Simulation summary

Within r2SCAN+rVV10, the band of the torsion of CH3 bonded to N (mixed with the skeletal bend at Si bonded to two C, N and O; rock of CH3 bonded to Si; the highest in wavenumber of 3 such; one mode per cell) at the reacting site after the step SiMe2(NMe2)2 → SiMe2(NMe2)* + NMe2* on m-HfO2(-111) surface without adsorbates (1.3 nm² surface cell) (remark: such values missed their lab check in r2SCAN+rVV10; the product may have lower forms) is found to have a harmonic wavenumber of 392 cm-1 and a harmonic wavenumber with D in place of H of 339 cm-1.
the first intermediate (IM1) of the aqueous Si(OH)2F-OSiH3 + HF reaction (Si–O cleavage, SiO2 cluster model) (2 further explicit waters, etchant at 1 mol/L, associative path; at this point: adduct) was studied in B3LYP-D4/C-PCM, where its Si-O distance (bond to the leaving group) equals 1.659 Å.